DFT results

crystal, system, functional, remark, result
H-covered Ge(111), "reaction SiCl2(g) + H* → SiHCl2* (insertion in a surface bond) at a surface Ge atom, 1.25 nm² cell", ωB97M-V//r2SCAN+rVV10, not checked against measurements, "pre-reaction adsorption energy, negative when bound -0.32 eV; reaction energy with the separated reactants as the zero of energy, to the product -1.90 eV"
"Si(100)-(2×1), with one Br on each dimer atom", "etch step (*Si)2(*SiBr)SiBr + H2O(g) → (*Si)2(*SiBr)Si(OH) + HBr(g) (H2O replacing Br), 1.18 nm² cell", RPBE//r2SCAN+rVV10, not checked against measurements, initial-state adsorption energy Ead (negative for binding) 0.41 eV; overall reaction energy (isolated reactants to isolated products) -0.02 eV; reaction energy before product desorption (relative to isolated reactants) 0.00 eV; E_des of the gaseous product -0.02 eV
α-cristobalite SiO2(101) with 4.9 single silanols per nm², "reaction O-Sb(NMe2)2* + H2O → O-Sb(NMe2)(OH)* + HNMe2 (co-reactant's ligand exchange; following O-H* + Sb(NMe2)3 → O-Sb(NMe2)2* + HNMe2; the grafted Sb is bonded to one O of the surface), 1.63 nm² cell", RPBE//r2SCAN+rVV10, not checked against measurements, "pre-reaction adsorption energy, negative when bound -0.27 eV"
β-Si3N4(0001) terminated with 6.0 NH2 and 6.0 NH groups per nm², "reaction N-H* + AlHMe2 → N-AlMe2* + H2 (first ligand exchange), slab area 1.50 nm² per cell", HSE06-D3(BJ)//r2SCAN+rVV10 with a ωB97M-V cluster correction, not checked against measurements, "reactant Ead (negative for exothermic adsorption) -1.63 eV; overall reaction energy ΔE (isolated reactants → isolated products) -1.13 eV; reaction energy ΔEr before product desorption, referenced to the separated reactants -1.22 eV; energy of desorption of the volatile reaction product 0.09 eV"